DFT results

| formula | system | method | remark | electron collisional ionisation rate coefficient in a Maxwellian plasma with kT_e = 2 eV [m³/s] | electron collisional ionisation rate coefficient in a Maxwellian plasma with kT_e = 3 eV [m³/s] | electron collisional ionisation rate coefficient in a Maxwellian plasma with kT_e = 5 eV [m³/s] | electron collisional ionisation rate coefficient in a Maxwellian plasma with kT_e = 10 eV [m³/s] |
|---|---|---|---|---|---|---|---|
| gaseous ZrCl4(NHMe2) | name: tetrachloro(dimethylamine)zirconium | binary-encounter-Bethe (BEB) theory on Hartree-Fock orbitals with an ωB97M-V threshold | not checked against measurements; Hartree-Fock's electronic state may differ from DFT's | 3.3e-16 | 3.5e-15 | 2.7e-14 | 1.5e-13 |
| gaseous Me2S2 | name: dimethyl disulfide | binary-encounter-Bethe (BEB) theory on Hartree-Fock orbitals with an ωB97M-V threshold | not checked against measurements | 5.4e-16 | 3.7e-15 | 2.1e-14 | 1e-13 |
| gaseous ZrF3(OH) | name: trifluoro(hydroxo)zirconium | binary-encounter-Bethe (BEB) theory on Hartree-Fock orbitals with an ωB97M-V threshold | not checked against measurements; Hartree-Fock's electronic state may differ from DFT's | 3.1e-17 | 4.3e-16 | 4.4e-15 | 3.3e-14 |
| gaseous InClI2 | name: chlorodiiodoindium | binary-encounter-Bethe (BEB) theory on Hartree-Fock orbitals with an ωB97M-V threshold | not checked against measurements | 6e-16 | 4.8e-15 | 2.9e-14 | 1.4e-13 |
| gaseous GeFBr2 | name: dibromofluorogermyl radical | binary-encounter-Bethe (BEB) theory on Hartree-Fock orbitals with an ωB97M-V threshold | not checked against measurements | 2.5e-16 | 2.2e-15 | 1.5e-14 | 8e-14 |
| gaseous SrS | name: strontium monosulfide | binary-encounter-Bethe (BEB) theory on Hartree-Fock orbitals with an ωB97M-V threshold | not checked against measurements | 5.5e-15 | 2.1e-14 | 7e-14 | 1.9e-13 |
| gaseous IrCl(CO)3 | name: tricarbonylchloroiridium | binary-encounter-Bethe (BEB) theory on Hartree-Fock orbitals with an ωB97M-V threshold | not checked against measurements; Hartree-Fock's electronic state may differ from DFT's | 3.8e-16 | 3e-15 | 1.9e-14 | 1e-13 |
| gaseous SeO2 | name: selenium dioxide | binary-encounter-Bethe (BEB) theory on Hartree-Fock orbitals with an ωB97M-V threshold | not checked against measurements | 6e-17 | 6.5e-16 | 5.3e-15 | 3.3e-14 |
| gaseous SnMeI3 | name: triiodo(methyl)tin | binary-encounter-Bethe (BEB) theory on Hartree-Fock orbitals with an ωB97M-V threshold | not checked against measurements | 9.8e-16 | 7.4e-15 | 4.3e-14 | 1.9e-13 |
| gaseous IrBr3 | name: iridium tribromide | binary-encounter-Bethe (BEB) theory on Hartree-Fock orbitals with an ωB97M-V threshold | not checked against measurements; Hartree-Fock's electronic state may differ from DFT's | 3.8e-16 | 3.4e-15 | 2.3e-14 | 1.2e-13 |
| gaseous SiCl3(OtBu) | name: (tert-butoxy)trichlorosilane | binary-encounter-Bethe (BEB) theory on Hartree-Fock orbitals with an ωB97M-V threshold | not checked against measurements | 2.3e-16 | 2.6e-15 | 2.2e-14 | 1.4e-13 |
| gaseous In(NEtMe)3 | name: tris(ethylmethylamido)indium | binary-encounter-Bethe (BEB) theory on Hartree-Fock orbitals with an ωB97M-V threshold | not checked against measurements | 1.2e-15 | 7.6e-15 | 4.5e-14 | 2.3e-13 |
| gaseous SeS | name: selenium monosulfide | binary-encounter-Bethe (BEB) theory on Hartree-Fock orbitals with an ωB97M-V threshold | not checked against measurements | 4e-16 | 2.8e-15 | 1.6e-14 | 6.8e-14 |
| gaseous RuCl2Br | name: bromodichlororuthenium | binary-encounter-Bethe (BEB) theory on Hartree-Fock orbitals with an ωB97M-V threshold | not checked against measurements; Hartree-Fock's electronic state may differ from DFT's | 2.5e-16 | 2.4e-15 | 1.7e-14 | 9.5e-14 |
| gaseous MoFCl4 | name: tetrachlorofluoromolybdenum | binary-encounter-Bethe (BEB) theory on Hartree-Fock orbitals with an ωB97M-V threshold | not checked against measurements; its ionization threshold is unsure; Hartree-Fock's electronic state may differ from DFT's | 2.5e-16 | 2.4e-15 | 1.8e-14 | 1e-13 |
| gaseous RuHCl2 | name: dichlorohydridoruthenium | binary-encounter-Bethe (BEB) theory on Hartree-Fock orbitals with an ωB97M-V threshold | not checked against measurements; Hartree-Fock's electronic state may differ from DFT's | 2.1e-16 | 2e-15 | 1.4e-14 | 7.7e-14 |
| gaseous GeCl3Br | name: bromotrichlorogermane | binary-encounter-Bethe (BEB) theory on Hartree-Fock orbitals with an ωB97M-V threshold | not checked against measurements | 2.3e-16 | 2.4e-15 | 1.8e-14 | 1e-13 |
| gaseous HfCl3(NMe2) | name: trichloro(dimethylamido)hafnium | binary-encounter-Bethe (BEB) theory on Hartree-Fock orbitals with an ωB97M-V threshold | not checked against measurements; Hartree-Fock's electronic state may differ from DFT's | 3.5e-16 | 3.2e-15 | 2.3e-14 | 1.3e-13 |
| gaseous Al(SH)3 | name: tris(sulfanyl)aluminium | binary-encounter-Bethe (BEB) theory on Hartree-Fock orbitals with an ωB97M-V threshold | not checked against measurements | 4.8e-16 | 3.9e-15 | 2.4e-14 | 1.2e-13 |
| gaseous RuCl(NH2) | name: amidochlororuthenium | binary-encounter-Bethe (BEB) theory on Hartree-Fock orbitals with an ωB97M-V threshold | not checked against measurements; its ionization threshold is unsure; Hartree-Fock's electronic state may differ from DFT's | 3.7e-16 | 2.7e-15 | 1.6e-14 | 8e-14 |
| gaseous SeI | name: selenium monoiodide | binary-encounter-Bethe (BEB) theory on Hartree-Fock orbitals with an ωB97M-V threshold | not checked against measurements | 5.2e-16 | 3.6e-15 | 2e-14 | 8.5e-14 |
| gaseous RuI2(CO) | name: carbonyldiiodoruthenium | binary-encounter-Bethe (BEB) theory on Hartree-Fock orbitals with an ωB97M-V threshold | not checked against measurements; Hartree-Fock's electronic state may differ from DFT's | 7.7e-16 | 5.6e-15 | 3.1e-14 | 1.4e-13 |
| gaseous Mo(CO)(NO) | name: carbonyl(nitrosyl)molybdenum | binary-encounter-Bethe (BEB) theory on Hartree-Fock orbitals with an ωB97M-V threshold | not checked against measurements; its ionization threshold is unsure; Hartree-Fock's electronic state may differ from DFT's; a ground state's spin is unsure | 5.5e-16 | 3.2e-15 | 1.7e-14 | 7.6e-14 |
| gaseous AlH2(nBu) | name: butyldihydridoaluminium | binary-encounter-Bethe (BEB) theory on Hartree-Fock orbitals with an ωB97M-V threshold | not checked against measurements | 3.3e-16 | 2.8e-15 | 1.9e-14 | 1e-13 |
| gaseous Ti(NHMe)(OMe)3 | name: trimethoxo(methylamido)titanium | binary-encounter-Bethe (BEB) theory on Hartree-Fock orbitals with an ωB97M-V threshold | not checked against measurements; Hartree-Fock's electronic state may differ from DFT's | 4.4e-16 | 3.4e-15 | 2.3e-14 | 1.3e-13 |
| gaseous Si(GeH3)F3 | name: trifluoro(germyl)silane | binary-encounter-Bethe (BEB) theory on Hartree-Fock orbitals with an ωB97M-V threshold | not checked against measurements | 8.3e-17 | 9.2e-16 | 7.6e-15 | 4.8e-14 |
| gaseous CuCp(C2Me2) | name: (2-butyne)(cyclopentadienyl)copper | binary-encounter-Bethe (BEB) theory on Hartree-Fock orbitals with an ωB97M-V threshold | not checked against measurements; Hartree-Fock's electronic state may differ from DFT's | 1.6e-15 | 7.7e-15 | 3.5e-14 | 1.6e-13 |
| gaseous Ti(NMe2)2(OH)2 | name: bis(dimethylamido)dihydroxotitanium | binary-encounter-Bethe (BEB) theory on Hartree-Fock orbitals with an ωB97M-V threshold | not checked against measurements; Hartree-Fock's electronic state may differ from DFT's | 6.2e-16 | 4.3e-15 | 2.6e-14 | 1.4e-13 |
| gaseous NbO(NH2)3 | name: triamidooxoniobium | binary-encounter-Bethe (BEB) theory on Hartree-Fock orbitals with an ωB97M-V threshold | not checked against measurements; Hartree-Fock's electronic state may differ from DFT's; a structure keeps a stray imaginary mode | 3.1e-16 | 2.4e-15 | 1.6e-14 | 8.4e-14 |
| gaseous WHF5 | name: pentafluorohydridotungsten | binary-encounter-Bethe (BEB) theory on Hartree-Fock orbitals with an ωB97M-V threshold | not checked against measurements; Hartree-Fock's electronic state may differ from DFT's | 1.7e-17 | 2.6e-16 | 3.2e-15 | 2.9e-14 |
| gaseous Co(CO)(NO) | name: carbonyl(nitrosyl)cobalt | binary-encounter-Bethe (BEB) theory on Hartree-Fock orbitals with an ωB97M-V threshold | not checked against measurements; its ionization threshold is unsure; Hartree-Fock's electronic state may differ from DFT's; spin-contaminated | 2.9e-16 | 1.7e-15 | 9.1e-15 | 4.6e-14 |
| gaseous IF6 | name: iodine hexafluoride | binary-encounter-Bethe (BEB) theory on Hartree-Fock orbitals with an ωB97M-V threshold | not checked against measurements; its ionization threshold is unsure | 1.7e-17 | 2.3e-16 | 2.8e-15 | 2.7e-14 |